transition-state theory on r2SCAN+rVV10 run on Rh adatom on W(100) (remark: this method missed its lab check on barriers; the slab's magnetism may be an artefact) finished: jump rate per path along the easiest diffusion direction at 25 °C = 1.8e-05 s⁻¹, jump rate per path along the easiest diffusion direction at 100 °C = 0.047 s⁻¹, jump rate per path along the easiest diffusion direction at 250 °C = 380 s⁻¹, jump rate per path along the easiest diffusion direction at 400 °C = 55000 s⁻¹
transition-state theory on RPBE with r2SCAN+rVV10's prefactor run on In adatom on Au(111) (remark: the same calculation in r2SCAN+rVV10 missed its lab check on barriers; only a scale, as the barrier is under 3 kT) finished: jump rate per path along the easiest diffusion direction at 25 °C = 2.6e+11 s⁻¹, jump rate per path along the easiest diffusion direction at 100 °C = 3.4e+11 s⁻¹, jump rate per path along the easiest diffusion direction at 250 °C = 4.7e+11 s⁻¹, jump rate per path along the easiest diffusion direction at 400 °C = 5.7e+11 s⁻¹
transition-state theory on RPBE with PBEsol's prefactor run on Ge adatom on Zr(0001) (remark: the same calculation in r2SCAN+rVV10 missed its lab check on barriers; the program warned about an electronic state; the slab's magnetism may be an artefact) finished: jump rate per path along the easiest diffusion direction at 25 °C = 7.7e+10 s⁻¹, jump rate per path along the easiest diffusion direction at 100 °C = 1.6e+11 s⁻¹
transition-state theory on PBEsol with r2SCAN+rVV10's prefactor run on single vanadium adatom on the fluorine-terminated (111) surface of silicon (one fluorine atom per top-layer atom) (remark: the same calculation in r2SCAN+rVV10 missed its lab check on barriers; an idealized termination) finished: jump rate per path along the easiest diffusion direction at 25 °C = 1.3e+10 s⁻¹, jump rate per path along the easiest diffusion direction at 100 °C = 4.1e+10 s⁻¹, jump rate per path along the easiest diffusion direction at 250 °C = 1.5e+11 s⁻¹
transition-state theory on PBEsol with r2SCAN+rVV10's prefactor run on isolated Ti(ads) on biaxially strained Cu(100) (ε = −1.5%, compressive) (remark: not checked against measurements) finished: jump rate per path along the easiest diffusion direction at 25 °C = 4000 s⁻¹, jump rate per path along the easiest diffusion direction at 100 °C = 250000 s⁻¹, jump rate per path along the easiest diffusion direction at 250 °C = 2.8e+07 s⁻¹, jump rate per path along the easiest diffusion direction at 400 °C = 3.8e+08 s⁻¹
transition-state theory on r2SCAN+rVV10 with PBEsol's prefactor run on Pb adatom on Rh(111) (remark: this method missed its lab check on barriers; the slab's magnetism may be an artefact) finished: jump rate per path along the easiest diffusion direction at 25 °C = 2.6e+10 s⁻¹
transition-state theory on RPBE with rev-vdW-DF2's prefactor run on one Al adatom on bare c-TaN(100) (distorted) (remark: the same calculation in r2SCAN+rVV10 missed its lab check on barriers; a soft, vacancy-free slab, unlike the real crystal) finished: jump rate per path along the easiest diffusion direction at 25 °C = 5.3 s⁻¹, jump rate per path along the easiest diffusion direction at 100 °C = 1300 s⁻¹, jump rate per path along the easiest diffusion direction at 250 °C = 660000 s⁻¹, jump rate per path along the easiest diffusion direction at 400 °C = 2.1e+07 s⁻¹
transition-state theory on r2SCAN+rVV10 with PBEsol's prefactor run on a single Na adatom on Mo(100) (remark: this method missed its lab check on barriers; the slab's magnetism may be an artefact; only a scale, as the barrier is under 3 kT) finished: jump rate per path along the easiest diffusion direction at 250 °C = 2.1e+11 s⁻¹, jump rate per path along the easiest diffusion direction at 400 °C = 3.4e+11 s⁻¹
transition-state theory on PBEsol with r2SCAN+rVV10's prefactor run on a single Cu adatom on two layers of pseudomorphic Ru on Pt(111) (remark: not checked against measurements; the added element's arrangement is assumed; only a scale, as the barrier is under 3 kT) finished: jump rate per path along the easiest diffusion direction at 400 °C = 2.2e+11 s⁻¹
transition-state theory on HSE06//r2SCAN+rVV10 with r2SCAN+rVV10's prefactor run on a single In adatom on bare Ge(100), with buckled dimers (p(2×2)) (remark: the same calculation in r2SCAN+rVV10 missed its lab check on barriers; may depend on the cell and k-mesh; the prefactor is assumed, and may be tenfold off; only a scale, as the barrier is under 3 kT) finished: jump rate per path along the easiest diffusion direction at 400 °C = 1.2e+11 s⁻¹
transition-state theory on rev-vdW-DF2 with r2SCAN+rVV10's prefactor run on single Fe atom adsorbed on monolayer MoTe2 (remark: the same calculation in r2SCAN+rVV10 missed its lab check on barriers; assumes that the spin changes freely along the path) finished: jump rate per path along the easiest diffusion direction at 25 °C = 0.20 s⁻¹, jump rate per path along the easiest diffusion direction at 100 °C = 130 s⁻¹, jump rate per path along the easiest diffusion direction at 250 °C = 220000 s⁻¹, jump rate per path along the easiest diffusion direction at 400 °C = 1.3e+07 s⁻¹
transition-state theory on rev-vdW-DF2 run on single Au adatom on diamond(111):H with every top C atom bearing one H (remark: the same calculation in r2SCAN+rVV10 missed its lab check on barriers; a barrier under about 0.01 eV isn't resolved; the prefactor is assumed, and may be tenfold off; only a scale, as the barrier is under 3 kT) finished: jump rate per path along the easiest diffusion direction at 25 °C = 4.7e+12 s⁻¹, jump rate per path along the easiest diffusion direction at 100 °C = 6.3e+12 s⁻¹, jump rate per path along the easiest diffusion direction at 250 °C = 9.3e+12 s⁻¹, jump rate per path along the easiest diffusion direction at 400 °C = 1.2e+13 s⁻¹